{"formula": "interstitial hydrogen in an orthorhombic-phase Hf₀.₅Zr₀.₅O₂ stack with (001)-oriented tungsten top and bottom electrodes", "case": "1.5 Å from the electrode's outer plane at interface 2, 7.5×10¹³ per cm²", "xc": "LAK", "remark": "one site in one model", "number of Bader electrons that the electrode gains from the defect": -0.44, "Bader charge of the H atom [e]": -0.63}
{"formula": "H interstitial in a stack of amorphous ZrO₂ between two TiN(001) electrodes", "case": "1.8 Å from the electrode's outer plane at interface 1, 8.6×10¹³ per cm²", "xc": "LAK", "remark": "one site in one model", "number of Bader electrons that the electrode gains from the defect": 0.31, "Bader charge of the H atom [e]": -0.64}